Task: estimate the TM result for a S atom occupying an O lattice site in Ba2ScZrO6 (Fm-3m) (1 out of 18).
Answer: DOS within ~0.4 eV of E_F 0.646 states/eV per atom

Task: estimate the optB88-vdW result for U2CrN3 (Immm).
Answer: DOS within ~0.4 eV of E_F 1.253 states/eV per atom, spin polarization near E_F 30.44 % and largest local magnetic moment (spin contribution) 1.119 Bohr magnetons

Q: What does r2SCAN give for a Mn atom occupying a Ti lattice site in spinel MgTi2O4 (25% Mn doping)?
A: The DOS within ~0.4 eV of E_F is 0.250 states/eV per atom, the spin polarization near E_F is 76.98 %, the net μ_spin per cell is 6.996 Bohr magnetons and the largest local magnetic moment (spin contribution) is 4.297 Bohr magnetons.

Task: estimate the PBEsol result for Al substituting for Ni in Ti2NiB2 (P4/mbm) (1 in 8).
Answer: DOS within ~0.4 eV of E_F 0.586 states/eV per atom

Q: What does PBEsol give for Sc8As4SbPSe2 (C2/m)?
A: The DOS within ~0.4 eV of E_F is 0.300 states/eV per atom and the mixing energy relative to Sc4As2PSe and Sc4As2SbSe in the P2/m structure is 9.950 meV atom⁻¹.

Task: estimate the r2SCAN+SOC result for Mg substituting for Ti in Ti6PdSb (Pm-3) (8.33% Mg).
Answer: DOS within ~0.4 eV of E_F 1.056 states/eV per atom

Task: estimate the HSE06 result for Mg2Ir5B2As (P4/mbm).
Answer: DOS within ~0.4 eV of E_F 0.189 states/eV per atom

Task: estimate the PBEsol result for a neutral Au-on-Pd antisite (next to 2 Au and 10 Pd) in Pd8Au (I4/mmm) (27-atom cell).
Answer: DOS within ~0.4 eV of E_F 1.577 states/eV per atom

Q: What does PBEsol give for an Ir atom occupying a Co lattice site (site 1 of 5) in Co5NiCu4 (P3m1) (20% Ir doping)?
A: The DOS within ~0.4 eV of E_F is 0.916 states/eV per atom, the spin polarization near E_F is -46.45 %, the net μ_spin per cell is 6.792 Bohr magnetons and the largest local magnetic moment (spin contribution) is 1.626 Bohr magnetons.

Task: estimate the r2SCAN+D3(BJ)-ATM result for a neutral O interstitial in AuCu2Sn3 (P-3m1) (36-atom cell).
Answer: DOS within ~0.4 eV of E_F 0.322 states/eV per atom

Q: What does rev-vdW-DF2 give for Ba2LaN2 (C2/m)?
A: The DOS within ~0.4 eV of E_F is 0.349 states/eV per atom.

Task: estimate the r2SCAN+SOC result for the neutral In vacancy (next to 4 In and 8 Sc) in Sc2In3 (P4/m) (30-atom supercell).
Answer: DOS within ~0.4 eV of E_F 0.699 states/eV per atom

Q: What does r2SCAN give for Zr4O (Pm-3m)?
A: The DOS within ~0.4 eV of E_F is 0.754 states/eV per atom.

Task: estimate the HSE06 result for a Ba atom occupying a Th lattice site in ThRh4B4 (P4_2/nmc) (1 out of 4).
Answer: DOS within ~0.4 eV of E_F 0.327 states/eV per atom

Task: estimate the HSEsol result for Zn substituting for Co (site 2 of 2) in Co2Si (Pnma) (1 in 16).
Answer: DOS within ~0.4 eV of E_F 0.236 states/eV per atom, spin polarization near E_F 5.04 %, net μ_spin per cell 14.22 Bohr magnetons and largest local magnetic moment (spin contribution) 1.612 Bohr magnetons

Q: What does r2SCAN give for Ti8Ta4Co3Ni (I4/mmm)?
A: The DOS within ~0.4 eV of E_F is 0.938 states/eV per atom and the mixing energy relative to Ti2TaNi and Ti2TaCo in the P4/mmm structure is -0.335 meV atom⁻¹.